Calculated properties

bare CoSi2(111), ending in a Si-Co-Si trilayer, ordered monolayer of the carboxylic acid C9H18O2 (R-COOH → RCOO* + ½ H2, R = octyl); r2SCAN+rVV10 on rev-vdW-DF2 geometries (remark: not checked against measurements; a small difference, which magnifies errors); ΔE_rxn per additional molecule for a coverage change from 3.28 to 4.10 nm⁻² (exothermic if negative) -3.5 eV